DFT results

[r²SCAN+rVV10 with HSE06 band edges] film of cubic Y₂O₃(110) on cubic PbSe(110): valence band offset Ev(Y₂O₃) − Ev(PbSe) = -2.44 eV
[r²SCAN+rVV10 with dielectric-dependent hybrid r²SCAN band edges] film of cubic GaAs(100) on tetragonal AlInP₂(001) [zincblende (100)], fit 4 (remark: not checked against measurements): valence band offset Ev(GaAs) − Ev(AlInP₂) = 0.72 eV, conduction band offset Ec(GaAs) − Ec(AlInP₂) = -0.31 eV [expt.: the interface of GaAs with In0.5Al0.5P: valence band offset = 0.62 eV (GaAs's edge is the higher), conduction band offset = 0.31 eV (In0.5Al0.5P's edge is the higher)]
[r²SCAN+rVV10 with HSE06 band edges] film of tetragonal InGaSb₂(100) [zincblende (110)] on hexagonal MoSe₂(0001): valence band offset Ev(InGaSb₂) − Ev(MoSe₂) = 0.84 eV, conduction band offset Ec(InGaSb₂) − Ec(MoSe₂) = -0.45 eV
[HSE06] film of tetragonal AlGaAs₂(112) [zincblende (110)] on tetragonal Ga₂AsP(112) [zincblende (110)], fit 3 (remark: not checked against measurements): valence band offset Ev(AlGaAs₂) − Ev(Ga₂AsP) = -0.02 eV, conduction band offset Ec(AlGaAs₂) − Ec(Ga₂AsP) = -0.02 eV
[r²SCAN+rVV10 with dielectric-dependent hybrid r²SCAN band edges] I-42d ZnSnSb2(100) on F-43m GaSb(100), fit 2 (remark: not checked against measurements): valence band offset Ev(ZnSnSb₂) − Ev(GaSb) = 0.10 eV, conduction band offset Ec(ZnSnSb₂) − Ec(GaSb) = -0.15 eV
[r²SCAN+rVV10 with HSE06 band edges] film of rhombohedral InSe(0001) on cubic Ar(111): valence band offset Ev(InSe) − Ev(Ar) = 5.23 eV, conduction band offset Ec(InSe) − Ec(Ar) = -4.06 eV
[r²SCAN+rVV10 with HSE06 band edges] film of orthorhombic GeSe(100) on cubic InSb(110): valence band offset Ev(GeSe) − Ev(InSb) = -0.16 eV, conduction band offset Ec(GeSe) − Ec(InSb) = 1.08 eV
[r²SCAN+rVV10 with HSE06 band edges] film of orthorhombic AlInN₂(110) [wurtzite (10-10)] on rhombohedral RbErS₂(0001) (remark: 4f levels left out): valence band offset Ev(AlInN₂) − Ev(RbErS₂) = -2.00 eV, conduction band offset Ec(AlInN₂) − Ec(RbErS₂) = -2.65 eV
[r²SCAN+rVV10 with HSE06 band edges] I4/mmm Ba2ZrO4(001) on F-43m AlSb(110): valence band offset Ev(Ba₂ZrO₄) − Ev(AlSb) = -2.85 eV, conduction band offset Ec(Ba₂ZrO₄) − Ec(AlSb) = 0.21 eV
[r²SCAN+rVV10 with HSE06 band edges] film of cubic AlP(110) on tetragonal CuGaS₂(110): valence band offset Ev(AlP) − Ev(CuGaS₂) = -0.11 eV
[r²SCAN+rVV10 with HSE06 band edges] film of orthorhombic AlGaN₂(010) [wurtzite (10-10)] on tetragonal ZnP₂(001): valence band offset Ev(AlGaN₂) − Ev(ZnP₂) = -1.28 eV, conduction band offset Ec(AlGaN₂) − Ec(ZnP₂) = 0.98 eV
[r²SCAN+rVV10 with HSE06 band edges] film of chalcopyrite CuInTe₂(110) on tetragonal InGaSb₂(112) [zincblende (110)], fit 2 (remark: not checked against measurements): valence band offset Ev(CuInTe₂) − Ev(InGaSb₂) = -0.41 eV, conduction band offset Ec(CuInTe₂) − Ec(InGaSb₂) = 0.31 eV
[r²SCAN+rVV10 with HSE06 band edges] film of orthorhombic GeS(100) on hexagonal BeO(101̄0): valence band offset Ev(GeS) − Ev(BeO) = 3.87 eV, conduction band offset Ec(GeS) − Ec(BeO) = -4.03 eV
[r²SCAN+rVV10 with HSE06 band edges] film of tetragonal AgAlS₂(101) on hexagonal BN(0001): valence band offset Ev(AgAlS₂) − Ev(BN) = 0.34 eV, conduction band offset Ec(AgAlS₂) − Ec(BN) = -1.99 eV
[r²SCAN+rVV10 with HSE06 band edges] film of hexagonal ZnO(112̄0) on ferroelectric orthorhombic ZrO₂(210): valence band offset Ev(ZnO) − Ev(ZrO₂) = 0.67 eV, conduction band offset Ec(ZnO) − Ec(ZrO₂) = -2.31 eV
[r²SCAN+rVV10] film of tetragonal CuGaSe₂(103) on tetragonal CuInS₂(103), fit 3 (remark: not checked against measurements): valence band offset Ev(CuGaSe₂) − Ev(CuInS₂) = 0.15 eV, conduction band offset Ec(CuGaSe₂) − Ec(CuInS₂) = 0.37 eV